crystal	system	method	remark	transition-state energy referenced to the vapour-phase reactant [eV]
the reaction N2H4* → 2 NH2* on Ru(0001) precovered with 1.9 acac per nm²	1.59 nm² cell, acac: acetylacetonate	optB88-vdW//rev-vdW-DF2	the same calculation in rev-vdW-DF2 missed its lab check on clean surfaces' barriers; any barrier to entering the layer is left out	-1.72
F–H bond scission in adsorbed HF on Mo(110) with a F precoverage of 7.1 × 10^14 cm⁻²	periodic surface cell of 1.12 square nanometres	r2SCAN+rVV10//rev-vdW-DF2	the same calculation in rev-vdW-DF2 missed its lab check on clean surfaces' barriers; any barrier to entering the layer is left out	-0.02